Calculated properties

1. Al2Cr2V2O9 in P-3c1: HSE06 theoretical E$_{g}$^dir 3.12 eV, ρ$_{calc}$ 4.76 g/cm3, decomposition energy (negative if stable) 28 meV atom⁻¹
2. Al1 Nb3 O24 P6 in R3, No. 146: r2SCAN ε$_{elec}$ from r2SCAN 3.23